| crystal | space group | method | result |
|---|---|---|---|
| Sc6Sn2CO | Fm-3m | r2SCAN | bare plasma frequency ωpl 2.58 eV; rms band velocity at the Fermi level 3.16 ×10⁵ m/s; ρ0 × λ 25.5 ×10⁻¹⁶ Ω m² |
| WMo5 | C2/m | r2SCAN | bare plasma frequency ωpl 7.68 eV; rms band velocity at the Fermi level 8.25 ×10⁵ m/s; ρ0 × λ 7.32 ×10⁻¹⁶ Ω m²; ωp,min 7.45 eV; maximum plasma energy ħω_p 7.92 eV; ρ × λ (best axis) 6.74 ×10⁻¹⁶ Ω m² |